Calculated properties

At the PBE level, the (001) surface of B20 RhGe (space group P213) (4.8 Å film) (remark: doubtful: it includes the strain energy of another functional's geometry) shows a surface energy of 0.97 J/m2. According to LDA, a (100) slab of MoIrCuAl₆ (space group I4mm) (4.0 Å film) has a surface energy of 1.56 J/m2. According to r2SCAN, a (110) slab of Si₃C (space group Imm2) (6.5 Å film) has a surface energy of 1.65 J/m2. At the SevenNet-l3i5 (machine-learned potential) level, a (100) slab of FeTeS (space group Pmn2₁) (7.2 Å film) shows a surface energy of 0.71 J/m2. According to PET-OMat-S (machine-learned potential), a (010) slab of Mg₄CdO₅ (space group Immm) (8.7 Å film) has a surface energy of 0.67 J/m2. According to PBE, a (001) slab of ZrPtSi (space group Pnma) (3.8 Å film) has a surface energy of 2.06 J/m2. According to r2SCAN, a (101) slab of Zr₂Ni (space group I4/mcm) (6.0 Å film) has a surface energy of 1.86 J/m2. According to PET-OMat-S (machine-learned potential), the (11-20) surface of Ge2TeSe (space group R3m) (6.1 Å film) has a surface energy of 0.34 J/m2. At the PET-OMAD-S (machine-learned potential) level, a (101) slab of RhPb₂ (space group I4/mcm) (4.4 Å film) shows a surface energy of 0.72 J/m2. At the PET-MAD-S 1.6 (machine-learned potential) level, a (001) slab of titanium (space group Fm3̄m) (4.1 Å film) shows a surface energy of 1.58 J/m2. When Ti (P63/mmc) is measured, the mean surface energy is 1.7 J/m². At the PBE level, a (100) slab of Sc₄AlN₅ (space group C2/m) (18.2 Å film) shows a surface energy of 3.32 J/m2. According to EAM (force field), a (0001) slab of hcp metallic silver (space group P6₃/mmc) (11.7 Å film) has a surface energy of 0.85 J/m2. As measured, Ag (Fm-3m) has a mean surface energy of 1.086 J/m². According to PBE+D3, a (112̄0) slab of rhombohedral perovskite lanthanum aluminum oxide (10.7 Å film) (remark: doubtful: it includes the strain energy of another functional's geometry) has a surface energy of 1.81 J/m2. At the PBE level, the (100) surface of WGeSi (space group I4mm) (9.9 Å film) shows a surface energy of 2.23 J/m2. At the PBE+rVV10L level, the (110) surface of InN (space group F-43m) (5.4 Å film) (remark: doubtful: it includes the strain energy of another functional's geometry) shows a surface energy of 1.53 J/m2. According to PBE, a (001) slab of galena (lead sulphide) (space group Fm3̄m) (12.1 Å film) has a surface energy of 0.14 J/m2. At the PBE level, a (112̄0) slab of Al₃PAs₂ (space group P3m1) (8.0 Å film) shows a surface energy of 0.74 J/m2. According to LDA, a (110) slab of PtNiSi (space group F4̄3m) (3.9 Å film) (remark: doubtful: it includes the strain energy of another functional's geometry) has a surface energy of 2.11 J/m2. At the AM05 level, the (001) surface of Ta (space group Im-3m) (16.4 Å film) (remark: doubtful: it includes the strain energy of another functional's geometry) shows a surface energy of 2.76 J/m2. As measured, Ta (bcc, Im-3m) has a mean surface energy of 2.8 J/m². According to PBE, a (100) slab of WMoGe₂Si₂ (space group Cmmm) (7.0 Å film) has a surface energy of 1.86 J/m2. According to EAM (force field), the (100) surface of Ni2Cu3 (space group C2/m) (7.2 Å film) has a surface energy of 2.81 J/m2. At the PBE level, a (110) slab of purple plague (gold dialuminide) (4.3 Å film) shows a surface energy of 1.06 J/m2. At the MACE-MPA-0+D3(BJ) (machine-learned potential) level, a (010) slab of Ge₂N₂O (space group Cmc2₁) (11.6 Å film) shows a surface energy of 1.68 J/m2. At the PET-OMat-S+D3(BJ) (machine-learned potential) level, a (112̄0) slab of CdZnSe₂ (space group R3m) (16.8 Å film) shows a surface energy of 0.44 J/m2.